am-InGaZnO4, Zn atom (bonded to 4 O; 3.23 Å from the defect) at interstitial H (charge -1; as H on metal; nearest metals Ga at 1.7 Å, Zn at 1.7 Å, Zn at 2.8 Å, Ga at 3.1 Å and Zn at 3.2 Å) by r2SCAN (remark: such values missed their lab check; a learned potential made the glass; usually not the lowest form at this charge) → electric quadrupole interaction constant C_Q(⁶⁷Zn) -16.7 MHz, η (EFG) 0.77